First-principles data

Calculations on Cu3Ni2Ti2 (space group No. 12) with DFT (r2SCAN) yield a mean Bader charge (Ti) of 1.39 e, a mean Bader charge (Ni) of -0.75 e and a mean Bader charge (Cu) of -0.43 e. With DFT (r2SCAN), we obtain for FeRu5 (space group No. 38) a mean Bader charge (Fe) of 0.44 e and a mean Bader charge (Ru) of -0.09 e. With r2SCAN+rVV10, we obtain for Pb3I4Br2 (space group R-3m) a mean Bader charge (Pb) of 1.06 e, a mean Bader charge (I) of -0.49 e and a mean Bader charge (Br) of -0.61 e. With r2SCAN+rVV10, we obtain for Br9Cd2Rb3Sr (space group No. 164) a mean Bader charge (Rb) of 0.89 e, a mean Bader charge (Sr) of 1.56 e, a mean Bader charge (Cd) of 1.11 e and a mean Bader charge (Br) of -0.72 e. With DFT (r2SCAN), we obtain for CoIrRu (space group No. 63) a mean Bader charge (Co) of 0.32 e, a mean Bader charge (Ru) of 0.15 e and a mean Bader charge (Ir) of -0.47 e. Calculations on Sb2Se (space group No. 10) with r2SCAN+rVV10 yield a mean Bader charge (Sb) of 0.31 e and a mean Bader charge (Se) of -0.62 e. Calculations on K7(P6O18)(NO3)·H2O (space group No. 1) with DFT (r2SCAN) yield a mean Bader charge (K) of 0.89 e, a mean Bader charge (P) of 3.84 e, a mean Bader charge (N) of 0.89 e, a mean Bader charge (H) of 0.62 e and a mean Bader charge (O) of -1.43 e. With DFT (r2SCAN), we obtain for Ga6ScY (space group No. 123) a mean Bader charge (Y) of 1.46 e, a mean Bader charge (Sc) of 1.41 e and a mean Bader charge (Ga) of -0.48 e. With r2SCAN+U, we obtain for Mn3VO6 (space group Cmc21) a mean Bader charge (Mn) of 1.65 e, a mean Bader charge (V) of 2.24 e and a mean Bader charge (O) of -1.20 e. With DFT (r2SCAN), we obtain for B2FeRuY (space group No. 119) a mean Bader charge (Y) of 1.78 e, a mean Bader charge (Fe) of 0.31 e, a mean Bader charge (Ru) of -0.52 e and a mean Bader charge (B) of -0.78 e. Calculations on Pt9Zn2Zr (space group No. 123) with DFT (r2SCAN) yield a mean Bader charge (Zr) of 1.95 e, a mean Bader charge (Pt) of -0.39 e and a mean Bader charge (Zn) of 0.78 e. With r2SCAN+rVV10, we obtain for Au2BiPSr2 (space group No. 187) a mean Bader charge (Sr) of 1.46 e, a mean Bader charge (Au) of -0.77 e, a mean Bader charge (Bi) of -0.46 e and a mean Bader charge (P) of -0.93 e. Calculations on GaSb5Sn4 (space group No. 160) with r2SCAN+rVV10 yield a mean Bader charge (Ga) of 0.38 e, a mean Bader charge (Sn) of 0.32 e and a mean Bader charge (Sb) of -0.33 e. With DFT (r2SCAN), we obtain for CrPd12Au3 (space group P4/mmm) a mean Bader charge (Cr) of 1.06 e, a mean Bader charge (Pd) of -0.05 e and a mean Bader charge (Au) of -0.16 e. With DFT (r2SCAN), we obtain for Fe7GaN2 (space group No. 225) a mean Bader charge (Fe) of 0.45 e, a mean Bader charge (Ga) of -0.07 e and a mean Bader charge (N) of -1.53 e. Calculations on Ge6Ni6Zr (space group No. 191) with DFT (r2SCAN) yield a mean Bader charge (Zr) of 1.53 e, a mean Bader charge (Ni) of -0.17 e and a mean Bader charge (Ge) of -0.09 e.